First-principles data

- a-SiO$_2$ of ordinary density, built by bond switching, containing one interstitial Co atom, charge 0 e, most stable site in each amorphous cell, cell-averaged: r²SCAN (remark: this method missed its lab check; the glass is a bond-switching model) d$_{NN}$ of Co 1.75 Å
- an extra Co atom in amorphous La2Hf2O7, charge +3, mean over cells' lowest sites: r²SCAN (remark: this method missed its lab check; a learned potential made the glass) d$_{NN}$ of Co 1.79 Å